Calculated properties

PdAu2In (space group P3m1), -1.5% uniaxial strain along [11-20] | LDA | density of states within about 0.2 eV of the Fermi level 0.379 states/eV per atom | mean Fermi velocity 7.208 10⁵ m/s
tetragonal strontium thioindate (space group I422) | HSE06 | density 4.010 g/cm³ | mean distance to the nearest neighbour 2.582 Å | lattice constant a 7.548 Å | lattice constant c 6.478 Å | mean distance from the In site to its 4 nearest neighbours 2.475 Å
monoclinic Zn3Hg5Se4Te4 (space group Cm), 50% unlike-species pairs, P1 ordering | GGA-PBEsol | energy relative to the Cm order with 58% unlike pairs 2.818 meV/atom
MgCd2Hg2Te5 (space group C2/m), at 4 GPa | GGA-PBEsol | density of states within about 0.2 eV of the Fermi level 0.408 states/eV per atom
rhombohedral TaNb3Mo3Al (space group R3) | HSE06 | density of states within about 0.2 eV of the Fermi level 0.467 states/eV per atom
monoclinic Co3CuAl4 (space group P2/m), +2.4% uniaxial strain parallel to [001] | mBEEF | computed band gap 0.00 eV
CdZn3PbO6 (space group R3m) | r²SCAN | density 7.021 g/cm³ | mean distance to the nearest neighbour 2.045 Å | lattice constant a 3.465 Å | lattice constant c 41.74 Å | mean distance from the Pb site to its 7 nearest neighbours 2.262 Å
rhombohedral titanium (space group R-3m), +1.6% strain along [1-100], no Poisson relaxation | TM | computed band gap 0.00 eV; vs measured: unstrained Ti (P63/mmc): band gap 0 eV (a metal, no gap)
tetragonal TiW5Al2 (space group P-4m2) | GGA-PBEsol | lowest optical phonon at the zone centre (negative if imaginary) 106.7 cm⁻¹
monoclinic BaSnTi2O6 (space group Cm) | r²SCAN | electron effective mass 0.96 electron masses
NpF3 (space group P63/m) | GGA-PBEsol | volume 15.5 Å³ per atom
orthorhombic TaNi3 (space group Pmmn), +2% strain along [100], no Poisson relaxation | SevenNet-l3i5 (machine-learned potential) | energy relative to the unstrained cell 4.194 meV/atom | uniaxial stress, positive in tension 5.363 GPa